Calculated properties

Q: What does HSE06 hybrid DFT give for a neutral Ag-on-Pt antisite in PtPdAgGa [P4mm] (32-atom cell, from the pure elements) (remark: doubtful: it includes the strain energy of another functional's geometry)?
A: The formation enthalpy is 1.10 eV.

Task: estimate the HSE06+D3 result for a freestanding sheet of nickel phosphorus triselenide (NiPSe3) [R-3] (1L) (remark: not the ground state).
Answer: ionization potential 5.79 eV

Task: estimate the PET-OMat-S (machine-learned potential) result for TiMnAl2 intermetallic [P4/mmm].
Answer: bulk modulus B0 117 GPa

Task: estimate the r2SCAN meta-GGA result for Mg7In4Sn intermetallic [P-3m1].
Answer: cell length a 3.344 Å and unit-cell edge length c 28.99 Å

Q: What does DFT (PBEsol) give for the (100) facet of V8Cr intermetallic [I4/mmm] (17.7-Å-thick slab)?
A: The density of states within about 0.2 eV of the Fermi energy is 1.331 states/eV per atom.

Q: What does DFT (PBEsol) give for aluminum on the gallium site (next to 4 Sb) in Ga7P2As2Sb3 [P1] (1 out of 14)?
A: The substitution energy is 0.06 eV.

Q: What does r²SCAN+D3(BJ) give for indium on the silicon site in silicon diphosphate (SiP2O7) [P2_1/c] (1 out of 4)?
A: The total magnetic moment per cell is 1 Bohr magnetons and the largest on-site spin moment is 0.110 Bohr magnetons.

Q: What does rVV10 give for As substituting for S (site 1 of 4) in Bi5SbS4Te5 [P3m1] (1 in 12)?
A: The theoretical maximum gap around the Fermi energy is 0.394 eV and the theoretical energy gap between occupied and unoccupied states is 0.000 eV.

Task: estimate the r2SCAN meta-GGA result for the (100) facet of Ag7Cu intermetallic [Cmmm] (7.8-Å-thick slab).
Answer: average nearest-neighbor distance 2.723 Å, distance between the top and bottom atomic planes of the slab 7.295 Å and minimum atomic pair distance r_min 2.661 Å

Task: estimate the vdW-DF3-opt2 result for the (100) surface of RuIn3 [P42/mnm] (14.0 Å film) (remark: doubtful: it includes the strain energy of another functional's geometry).
Answer: specific surface energy 1.50 J m-2

Q: What does r2SCAN meta-GGA give for a neutral selenium-on-sulfur antisite (site 1 of 2) in Cd5S3Se2 [C2] (relative to the pure elements, supercell of 30 atoms)?
A: The formation enthalpy is 0.14 eV.

Task: estimate the HSE06 hybrid DFT result for nitrogen on the oxygen site (next to 1 Ti) in Sr3Ti2O6 (strontium titanium oxide) [I4/mmm] (with 16.7% nitrogen).
Answer: density of states within about 0.4 eV of the Fermi energy 0.151 states/eV per atom

Task: estimate the MS1 result for W3Ta3Al2 intermetallic [Pmm2].
Answer: formation enthalpy -0.11 eV per atom

Task: estimate the DFT-LDA result for the (101) facet of Zr4NiP (zirconium nickel phosphide) [P4/mcc] (8.1-Å-thick slab).
Answer: theoretical electronic band gap 0.00 eV

Q: What does DFT (PBEsol) give for La2AsTe [Pmmn]?
A: The Debye temperature from elastic constants is 246.0 K.

Task: estimate the HISS result for the (001) facet of Fe2Pt2Pd5 intermetallic [C2/m] (7.8-Å-thick slab).
Answer: density of states within about 0.2 eV of the Fermi energy 0.246 states/eV per atom, spin polarisation of the electronic states near the Fermi level -20.58 % and largest on-site spin moment 3.618 Bohr magnetons